Computed values

formula; system; functional; remark; zinc segregation energy relative to the mid-slab position, negative values favorable [eV per Zn]
t-ZrO2 (101) slab in vacuum (P42/nmc, 6 cation layers); 3.6 × 3.6 × 5.2 Å cell setting, bare surfaces, 1 Zr replaced by Zn in the topmost cation layer and 1 O removed from the slab per 45 Å² cell; r²SCAN+rVV10; "this method missed its lab check; the doped film is only metastable; the doped film is only metastable with the dopants in the middle; includes a rearrangement of a face with the dopants in the middle"; -1.338